Computed values

Calculations on anatase-type SnO2 [I4_1/amd] with r2SCAN yield a ΔE (vs. Cc phase) of -389.5 meV atom⁻¹.